Crystal  Space group  System  Method  E_form [eV atom⁻¹]  measured
triclinic ordered GeSe0.75S0.25  P-1  -  r2SCAN+rVV10  -0.23  -
orthorhombic V(AsO4)F  Pna2_1  -  r2SCAN+U+rVV10  -1.97  -
monoclinic YSi2N3  C2/m  -  r²SCAN  -1.39  -
tetragonal intermetallic LaCuAl3  I4mm  -  GGA-PBEsol  -0.47  -
monoclinic Cu5GaO3S  Pc  -  r2SCAN+rVV10  -0.79  -
tetragonal Ba3SiSe5  I4/mcm  -  SCAN  -1.80  -
tetragonal intermetallic Ni8Pd  I4/mmm  -  r²SCAN  0.02  -
Cr2RuSb6  I4/mmm  -  r2SCAN+rVV10  0.08  -
CoMo3Te4  P-1  -  r2SCAN+rVV10  -0.18  -
Hf2SiN4  Pmma  -  r²SCAN  -1.63  -
monoclinic lutetium gallium oxide LuGaO  Pc  -  r²SCAN  -2.29  -
cubic chromium telluride CrTe2  Pa-3  -  r²SCAN  -0.32  -
monoclinic strontium silver fluoride Sr2AgF7  P2_1/c  -  r²SCAN  -3.02  -
monoclinic platinum titanium telluride PtTi2Te4  C2/m  -  r2SCAN+rVV10  -0.77  -
rhombohedral copper sulfide CuS  R-3m  -  r2SCAN+rVV10  -0.28  CuS (covellite, P63/mmc): formation enthalpy = -53.1 kJ/mol (298.15 K)
BaCu3NbO5  P1  no spin  r²SCAN  -1.95  -